When cubic LaAlO3 in Pm-3m is calculated with r2SCAN, harmonic, the frequency of the lowest-lying optic mode at the Brillouin-zone centre (r²SCAN, imaginary taken as negative) is 156 cm-1, the max. phonon frequency at q = 0 (r2SCAN, without NAC) is 664 cm-1, the min. cell-doubling phonon freq. (r2SCAN, imaginary as negative) is -106 cm-1, the phonon ω_min (r2SCAN, negative if imaginary, else 0) is -106 cm-1 and the maximum phonon wavenumber at the r2SCAN level is 787 cm-1.

When CaAgPO4 in Cmcm is calculated with DFT (r2SCAN), the formation enthalpy is -2.40 eV/atom.

We ran DFT (r2SCAN) on monoclinic DyNi3As2 (dysprosium nickel arsenide) in C2/m, No. 12 (remark: 4f moments left out) and found that its net magnetic moment μ is 0.00 Bohr magnetons per atom.

We ran DFT (r2SCAN) on PdSi31B16P16 in C2 and found that its net magnetic moment μ is 0.00 Bohr magnetons per atom.

We ran DFT (r2SCAN) on Pr4Cu3Bi8 in P-42m and found that its atomic volume is 27.7 Å3/atom.

We ran RPBE on orthorhombic intermetallic Ru5PtGa6(123) in Immm, No. 71 and found that its workfunction is 4.56 eV.

When monoclinic SrPt4P6 (strontium platinum phosphide) in C2/c, No. 15 is calculated with r2SCAN+rVV10, the computed band gap is 0.52 eV.

We ran DFT (r2SCAN) on Ce2Cu2As3O in P4/nmm and found that its volumetric mass density is 7.44 g cm⁻³, its energy relative to competing phases is -2 meV per atom, its cohesive energy is 4.86 eV/atom and its electronic density of states at the Fermi level N(EF) is 0.97 per eV per atom.

When the (0001) surface of Ca3SnSe4 in R-3m is calculated with r2SCAN+rVV10, the surface energy is 0.37 J/m2.

When zircon-type LuVO4 in I41/amd is calculated with DFT (r2SCAN), the r2SCAN electronic dielectric constant is 4.14.

When interstitial Li in GeSi7O16 in P3121 is calculated with the study of a defect (r2SCAN, against HSE06's band edges, with one trapped carrier's self-interaction removed), the mid-gap defect formation energy in the most favourable chemical-potential limit is 0.15 eV and the mid-gap formation enthalpy ΔHf of the Li interstitial (Δμ_Li = 0 relative to the element) is -2.17 eV.

We ran DFT (r2SCAN) on orthorhombic Y5Al2O2 (yttrium aluminum oxide) in Imma, No. 74 and found that its volumetric mass density is 4.29 g cm⁻³, its energy relative to competing phases is 99 meV per atom, its cohesive energy is 5.28 eV/atom and its electronic density of states at the Fermi level N(EF) is 0.47 per eV per atom.

We ran DD-RSH-CAM with spin-orbit coupling on tetragonal Ba4Zr3O10 (barium zirconium oxide) in I4/mmm, No. 139 and found that its computed band gap is 5.90 eV.

We ran r2SCAN+rVV10 on La2RuIn8 in P4/mmm and found that its atomic volume is 24.8 Å3/atom.

We ran hybrid DFT (HSE06) on trigonal Zr3Te2S4 in P3m1, No. 156 and found that its computed Eg^dir is 0.37 eV, its computed band gap including spin-orbit coupling is 0.00 eV, its volumetric mass density is 4.28 g cm⁻³ and its energy relative to competing phases is 13 meV per atom.

We ran band alignment (HSE06, as a correction to r2SCAN) on the (100) surface of monoclinic Ca2Zr3O8 (calcium zirconium oxide) in C2/m, No. 12 and found that its HSE06 conduction band offset relative to cubic SiC is 4.39 eV, its HSE06 valence band offset (hole barrier) from cubic SiC is -1.22 eV and its minimum band offset relative to cubic SiC at the most stable surface (HSE06) is -1.22 eV.

When a neutral Pb monovacancy in monoclinic Pb2WO5 (lead tungsten oxide) in C2/m, No. 12 (lead chemical potential at its upper limit) is calculated with r2SCAN+rVV10, the defect formation energy is 5.10 eV.

We ran DFT (r2SCAN) on γ-Sr2GeSe4 and found that its volumetric mass density is 4.54 g cm⁻³, its energy relative to competing phases is -16 meV per atom and its cohesive energy is 4.02 eV/atom. Measurements on it find a density of 4.66 g/cm³ (orthorhombic, calculated from lattice parameters).

When the (111) surface of Sc3Si in P42/n is calculated with DFT (r2SCAN), the surface energy is 1.41 J/m2.

We ran DFT (r2SCAN) on defect chalcopyrite CdAl2Te4(110) in I-4, No. 82 (remark: may be polar) and found that its surface energy is 0.48 J/m2.

We ran DFT (r2SCAN) on LiHf3N4 in I4/mmm and found that its bulk modulus K is 243 GPa.

When tetragonal Sr8Pd23HfO32 (strontium palladium hafnium oxide) in I-4m2, No. 119 is calculated with DFT (r2SCAN), the formation enthalpy is -1.40 eV/atom.

When the (001) surface of GeTe2 in I-42d is calculated with r2SCAN+rVV10, the surface energy is 0.38 J/m2.

We ran r2SCAN+U+rVV10 on orthorhombic YVO3(121) and found that its surface energy is 1.72 J/m2.